{"compound": "HCOOH/m-HfO2(-111) (clean surface)", "system": "0.76 intact molecules per nm²", "method": "r2SCAN+rVV10", "remark": "at best metastable, as a reacted form is lower in r2SCAN+rVV10", "net QTAIM charge of the adsorbate [e]": -0.14, "shift in the local vacuum level above the surface upon adsorption [eV]": -0.23}